| Formula | Case | Method | Remark | Result |
|---|---|---|---|---|
| Zn at the symmetric Σ9 (114)[1-10] tilt GB in Mo (bcc) | substitutional at Mo site, 2.37 solute atoms/nm² | PBEsol + Landauer transport | the same calculation in r2SCAN missed its lab check on pure metals' clean boundaries; may not be converged | specific resistance added to the clean boundary's -0.034 fΩ m²; specific resistance 0.805 fΩ m²; mean electron reflection probability 50.5 %; Landauer conductance per area 0.6273 ×10¹⁵ S/m² |
| Ni-doped (10-12)[1-210] symmetric tilt grain boundary in hcp Ru | substitutional at Ru site, 1.46 solute atoms/nm² | r2SCAN + Landauer transport | this method missed its lab check on pure metals' clean boundaries; may not be converged | specific resistance added to the clean boundary's -0.022 fΩ m²; specific resistance 0.522 fΩ m²; mean electron reflection probability 47.6 %; Landauer conductance per area 0.9129 ×10¹⁵ S/m² |
| Sc at the Σ5 (210)[001] symmetric tilt grain boundary in fcc Cu | substituting for Cu, 7.0 solute atoms per nm² | LAK + Landauer transport | the same calculation in r2SCAN missed its lab check on pure metals' clean boundaries; the solute changed the boundary's structure; may not be converged | specific resistance added to the clean boundary's 0.39 fΩ m²; specific resistance 0.535 fΩ m²; mean electron reflection probability 38.2 %; Landauer conductance per area 0.7140 ×10¹⁵ S/m² |
| F-doped Σ5 (310)[001] symmetric tilt grain boundary in fcc Rh | interstitial segregant, 1.09 atoms/nm² of boundary | PBEsol + Landauer transport | the same calculation in r2SCAN missed its lab check on pure metals' clean boundaries; may not be converged | specific resistance added to the clean boundary's -0.033 fΩ m²; specific resistance 0.510 fΩ m²; mean electron reflection probability 54.5 %; Landauer conductance per area 1.069 ×10¹⁵ S/m² |
| Al on the Ru site at the Σ3 (112)[1-10] symmetric tilt grain boundary of CsCl-type RuAl | with 2.29 solute atoms per square nanometre | r2SCAN + Landauer transport | this method missed its lab check on pure metals' clean boundaries; the solute changed the boundary's structure; may not be converged | specific resistance added to the clean boundary's 0.512 fΩ m²; specific resistance 1.17 fΩ m²; mean electron reflection probability 61.5 %; Landauer conductance per area 0.5266 ×10¹⁵ S/m² |
| interstitial nitrogen impurity at the [001]-axis Σ5 (210) symmetric tilt boundary in Cu3Au-type Al3Sc | with 0.89 solute atoms per square nanometre | r2SCAN + Landauer transport | this method missed its lab check on pure metals' clean boundaries; may not be converged | specific resistance added to the clean boundary's 0.040 fΩ m²; specific resistance 1.58 fΩ m²; mean electron reflection probability 47.6 %; Landauer conductance per area 0.3016 ×10¹⁵ S/m² |
| asymmetric (-5 -3 4)/(-3 2 1) boundary between θ-CuAl2 grains misoriented by 31° with carbon in interstitial boundary sites | site no. 1 of 95 in order of increasing energy from a machine-learning potential, 0.91 solutes per nm² | r2SCAN + Landauer transport | this method missed its lab check on pure metals' clean boundaries | specific resistance added to the clean boundary's 0.105 fΩ m²; specific resistance 1.10 fΩ m²; mean electron reflection probability (incident from the (-5 -3 4) grain) 51.9 %; mean electron reflection probability (incident from the (-3 2 1) grain) 50.4 %; Landauer conductance per area 0.4629 ×10¹⁵ S/m² |
| interstitial hydrogen impurity at the (101) twin interface in C54 TiSi2 | solute coverage 2.49 nm⁻², axes a < b < c | PBEsol + Landauer transport | the same calculation in r2SCAN missed its lab check on pure metals' clean boundaries; the solute hardly binds there; the solute's site lies off the boundary plane; may not be converged | specific resistance added to the clean boundary's 0.219 fΩ m²; specific resistance 1.19 fΩ m²; mean electron reflection probability 43.3 %; Landauer conductance per area 0.3646 ×10¹⁵ S/m² |